[DFT (PBEsol)] CoPt2(001) surface (I41/amd), 5.7 Å thick film: E_surf = 2.8 J/m^2
[r2SCAN meta-GGA] Ta5Au (Cmmm), (100) surface, 5.1 Å film: E_surf = 2.8 J/m^2